compound  space group  case  theory  remark  change in the relaxed work of separation per Bi atom (its segregation energy from the crystal to the new surface, negative if it embrittles) [eV]  relative change in the relaxed work of separation (from the pure crystal's) [%]
Cu  No. 225  brittle cleavage along a (111) sheet of Bi solutes occupying Cu lattice sites, Γ_Bi = 18.09 nm⁻² (1 per primitive 2D cell), cell charge q = 0, cleaved between atomic planes spaced by 2.06 Å  RPBE on rescaled r2SCAN geometries  the same calculation in r2SCAN missed its lab check; the guests by themselves already part the crystal  -0.60  -74.0